Calculated properties

Cs2AgInCl6 double perovskite [No. 225] / mBJ / effective mass of electrons 0.40 m0
SnSi5C6 [No. 5], at 15 GPa / r²SCAN / effective mass of electrons 0.29 m0
Ga3AlP2As2 [No. 160] / GGA-PBE / effective mass of electrons 0.08 m0
KYZr2O6 [No. 123] / GGA-PBE (remark: doubtful) / effective mass of electrons 0.54 m0
Sn2ZrTiO6 [No. 25], +3% uniaxial strain along [001] / optB88-vdW (remark: doubtful) / effective mass of electrons 1.44 m0
CaMg2Bi2 [No. 164], -1.5% uniaxial strain along [0001] / r2SCAN+D3(BJ) / effective mass of electrons 0.29 m0
In2AlGaSSe3 [P3m1], +1.6% uniaxial strain along [1-100], other dimensions held / LDA / effective mass of electrons 0.10 m0
InGa2AlO6 [No. 8], -1% uniaxial strain along [001] / GGA-PBE / effective mass of electrons 0.25 m0
MgNi3O4 [No. 166] / GGA-PBEsol / effective mass of electrons 1.19 m0
LaScGaN3 [No. 156] / PW91 / effective mass of electrons 0.42 m0
GeSi2O6 [No. 5], +1.6% biaxial strain in the (100) plane / GLLB-SC / effective mass of electrons 0.58 m0
beta-Si3N4 / LDA / effective mass of electrons 0.49 m0 [experiment: Si3N4 (amorphous): electron mass 0.5 m_e (film, approximate value)]